{"compound": "β-Si3N4(0001) with surface densities of 6.0 nm⁻² for NH2 and 6.0 nm⁻² for NH", "system": "band of the Si-C stretch of CH3 bonded to Si (the lower in wavenumber of 2 such; one mode per cell) at the reacting site after the step N-H* + SiMe2(NMe2)2 → N-SiMe(NMe2)2* + CH4, 1.5 nm² cell", "method": "r²SCAN+rVV10", "remark": "such values missed their lab check in r2SCAN+rVV10; the product may have lower forms", "harm. freq. [cm-1]": 711}
{"compound": "α-quartz SiO2(0001) with 9.7 geminal silanols per nm²", "system": "band of the O-H stretch of weakly hydrogen-bonded OH bonded to Si (one mode per cell) at the reacting site after the step O-H* + HfCl4 → O-HfCl3* + HCl, 1.4 nm² cell", "method": "rev-vdW-DF2", "remark": "such values missed their lab check in r2SCAN+rVV10; the product may have lower forms", "harm. freq. [cm-1]": 3609}
{"compound": "adsorbate-free monoclinic HfO2(-111)", "system": "band of the antisymmetric deformation of CH3 bonded to Si (6 modes per cell) at the reacting site after the step SiMe3Cl → SiMe3* + Cl*, 1.3 nm² cell", "method": "GGA-PBEsol", "remark": "such values missed their lab check in r2SCAN+rVV10; the product may have lower forms", "intensity-weighted band centre (harmonic) [cm-1]": 1392}
{"compound": "GaP", "system": "(N_P–V_P) defect complex, charge -1, C1 symmetry, local vibrational mode: the 2nd highest of 3", "method": "r²SCAN", "harm. freq. [cm-1]": 487, "harmonic wavenumber for a supercell of 64 lattice sites with single-k-point sampling [cm-1]": 495, "harmonic LVM frequency (defect nitrogen as ¹⁵N instead of ¹⁴N) [cm-1]": 472}
{"compound": "tetragonal GeO2", "system": "(N_O–N_O) defect complex, charge -1, C1 symmetry, local vibrational mode: the 2nd highest of 2, mainly a stretch of Ge-N", "method": "RPBE at r²SCAN's lattice", "remark": "its lab check passed, but had no case like this; may lie within the host's longitudinal optical band", "harm. freq. [cm-1]": 909}
{"compound": "clean Mo(110)", "system": "band of the antisymmetric Mo-C stretch of C bonded to three Mo and O (mixed with the skeletal bend at C bonded to three Mo and O; one mode per cell) at the reacting site after the step W(CO)6 → W(CO)5* + CO*, 1.1 nm² cell", "method": "r²SCAN+rVV10", "remark": "such values missed their lab check in r2SCAN+rVV10; the product may have lower forms", "harm. freq. [cm-1]": 319}
{"compound": "otherwise H-covered Si(001)-2×1", "system": "band of the symmetric Ge-H stretch of GeH3 bonded to Sn (one mode per cell) at the reacting site after the step Ge2H6(g) → GeH3* + GeH3* (at the two atoms of one dimer (bare Si and bare Sn)), 2.4 nm² cell", "method": "r²SCAN+rVV10", "remark": "the product may have lower forms", "harm. freq. [cm-1]": 2123, "anharmonic wavenumber ν̃_anh (Morse approximation) [cm-1]": 2046, "harmonic frequency of the deuterated isotopologue (D replacing H) [cm-1]": 1505}
{"compound": "OZn", "system": "(Cu_Zn–S_O) defect complex, charge +2, C1 symmetry, local vibrational mode: the 3rd highest of 3 found about its light atoms, mostly of atoms other than the defect's S, in a phonon gap", "method": "PBEsol at r²SCAN's lattice", "remark": "its lab check passed, but had no case like this", "harm. freq. [cm-1]": 278}
{"compound": "amorphous InGaZnO4 slab bearing 6.9 OH per square nanometer of surface", "system": "band of the bend of OH bonded to Ga and Si (the lower in wavenumber of 2 such; one mode per cell) at the reacting site after the step O-SiH2(NHtBu)* + H2O → O-SiH2(OH)* + tBuNH2 (earlier: SiH2(NHtBu)2 binds at O-H and loses NHtBu as tBuNH2), 1.2 nm² cell", "method": "GGA-PBEsol", "remark": "such values missed their lab check in r2SCAN+rVV10; one small patch, and a learned potential made the glass; the product may have lower forms; less sure, as it couples to atoms that were held", "harm. freq. [cm-1]": 429}
{"compound": "GaN", "system": "(Mn_Ga–Be_i) defect complex, charge +1, Cs symmetry, local vibrational mode: the 3rd highest of 7, mostly of atoms other than the defect's Be, in a phonon gap", "method": "r²SCAN", "remark": "its lab check passed, but had no case like this", "harm. freq. [cm-1]": 517}
{"compound": "zinc-blende InP", "space_group": "F-43m", "system": "O on P's site next to O on P's site, charge +2, C2v symmetry, local vibrational mode: the 3rd highest of 6, shared by the defect's O and O", "method": "HSE06 at r²SCAN's lattice", "remark": "the structure may be metastable in r2SCAN", "harmonic wavenumber for a supercell of 64 lattice sites with single-k-point sampling [cm-1]": 392}
{"compound": "α-Al2O3(0001) (hydroxylated, bridging OH: 15.3 nm⁻²)", "system": "band of the Hf-O stretch of O bonded to two Al and Hf (mixed with the Al-O stretch of O bonded to two Al and Hf; one mode per cell) at the reacting site after the step O-H* + HfBr4 → O-HfBr3* + HBr, 1.4 nm² cell", "method": "rev-vdW-DF2", "remark": "such values missed their lab check in r2SCAN+rVV10; the product may have lower forms", "harm. freq. [cm-1]": 736}
{"compound": "clean Ru(0001)", "system": "band of the symmetric Ru-Si stretch of Si bonded to three Ru (one mode per cell) at the reacting site after the step SiH2Cl* → SiH2* + Cl* (earlier: SiH2Cl2 dissociates at its bond to Cl), 1.0 nm² cell", "method": "rev-vdW-DF2", "remark": "such values missed their lab check in r2SCAN+rVV10; two H had left the Si atom beforehand, which the equation doesn't show; the product may have lower forms", "harm. freq. [cm-1]": 366}
{"compound": "clean (2 × 1) Ge(001) surface", "system": "band of the Ge-P stretch of PH2 bonded to Ge (one mode per cell) at the reacting site after the step PH3(g) → PH2* + H* (at the two atoms of one dimer (bare Ge and bare Ge)), 2.6 nm² cell", "method": "rev-vdW-DF2", "remark": "the product may have lower forms", "harm. freq. [cm-1]": 322}
{"compound": "wurtzite AlN", "space_group": "P63mc", "system": "Si on Al's site next to Si on Al's site, charge 0, C1 but nearly Cs symmetry, local vibrational mode: the 2nd highest of 2, mostly of atoms other than the defect's Si and Si, in a phonon gap", "method": "PBEsol at r²SCAN's lattice", "remark": "its lab check passed, but had no case like this", "harm. freq. [cm-1]": 597}
{"compound": "4H-SiC(0001) with one Si–H bond at every outermost Si atom", "system": "band of the symmetric N-C stretch of CH3 bonded to N (mixed with the rock of CH3 bonded to N; 3 modes per cell) at the reacting site after the step Si-H* + Hf(NMe2)4 → Si-Hf(NMe2)3* + HNMe2, 1.0 nm² cell", "method": "rev-vdW-DF2", "remark": "the product may have lower forms", "intensity-weighted band centre (harmonic) [cm-1]": 939}
{"compound": "zinc blende SZn", "system": "(V_S–H_i) defect complex, charge -1, C2v symmetry, local vibrational mode: the 2nd highest of 3, a bend or wag of H across its bonds to Zn and Zn", "method": "HSE06 at r²SCAN's lattice", "remark": "the cell may be too small", "harmonic wavenumber for a supercell of 64 lattice sites with single-k-point sampling [cm-1]": 642}
{"compound": "AsGa", "system": "(Si_As–Te_As) defect complex, charge 0, Cs symmetry, local vibrational mode: the 2nd highest of 3", "method": "PBEsol at r²SCAN's lattice", "harmonic wavenumber for a supercell of 64 lattice sites with single-k-point sampling [cm-1]": 392}
{"compound": "C", "space_group": "Fd-3m, no. 227", "system": "(Mg_C–C_i) defect complex, charge -2, C1 but nearly Cs symmetry, further mode above the host's phonon bands: the 2nd highest of 5 calculated, largest on a C with 3 C as neighbours", "method": "r²SCAN", "remark": "the defect has a further local mode, which wasn't calculated", "harm. freq. [cm-1]": 1909}
{"compound": "cubic Y2O3", "space_group": "Ia-3", "system": "Si on Y's site next to a vacancy of O, charge +3, C1 symmetry, local vibrational mode: the 3rd highest of 4, mainly a stretch of O-Si", "method": "r²SCAN", "remark": "its lab check passed, but had no case like this", "harm. freq. [cm-1]": 769, "harmonic LVM frequency ω with ³⁰Si instead of ²⁸Si as the defect Si atom [cm-1]": 762, "ω_harm (¹⁶O→¹⁸O, one O at 1.69 Å from defect Si) [cm-1]": 739}
{"compound": "La2O3(0001) (hexagonal, hydroxylated, 10.0 OH/nm²)", "system": "band of the Hf-O stretch of OH bonded to Hf and two La (mixed with the skeletal bend at La bonded to eight O; bend of OH bonded to three La; one mode per cell) at the reacting site before the step O-H* + O-HfCl3* → (O)2HfCl2* + HCl (earlier: HfCl4 binds at O-H and loses Cl as HCl), 1.2 nm² cell", "method": "rev-vdW-DF2", "remark": "such values missed their lab check in r2SCAN+rVV10; one of several forms of this termination", "harm. freq. [cm-1]": 460}
{"compound": "clean Rh(111)", "system": "band of the C-O stretch of CO bonded to Ni and Rh (2 modes per cell) at the reacting site after the step Ni(CO)4 → Ni(CO)3* + CO*, 1.0 nm² cell", "method": "r²SCAN+rVV10", "remark": "such values missed their lab check in r2SCAN+rVV10; the product may have lower forms", "intensity-weighted band centre (harmonic) [cm-1]": 1907}
{"compound": "ZrSiO4", "space_group": "I41/amd", "system": "interstitial H, charge +1, C1 symmetry, local vibrational mode: the 4th highest of 4, mostly of atoms other than the defect's H, in a phonon gap", "method": "r²SCAN", "remark": "its lab check passed, but had no case like this", "harm. freq. [cm-1]": 768, "ω_harm (defect H → D) [cm-1]": 759}
{"compound": "tungstenite (S2W)", "space_group": "P63/mmc, no. 194", "system": "point defect C_S, 2H polytype, at the measured lattice, charge -2, C3v symmetry, local vibrational mode: the 3rd highest of 3, mostly of atoms other than the defect's C, in a phonon gap", "method": "HSE", "remark": "its lab check passed, but had no case like this", "harm. freq. [cm-1]": 201}